Simulation summary

| crystal | functional | shortest adatom–Cu bond length at the saddle point of the hop with the lowest activation energy [Å] | height above the topmost atom of the clean surface at the saddle point of the lowest-barrier hop [Å] | Bader charge in the transition state (TS) of the easiest hop [e] | absolute Hirshfeld spin moment of the adatom at the saddle point of the easiest hop [μB] |
|---|---|---|---|---|---|
| a single Mn adatom on Cu(110) under 3% of biaxial tension | r2SCAN+rVV10 | 2.40 | 1.22 | 0.61 | 4.65 |